First-principles data

AM05 gives Y2ScInN4 [I-4m2, No. 119] a hole effective mass (harmonic mean over directions) of 0.420 m0 and a median energy of optical transitions of 4.246 eV.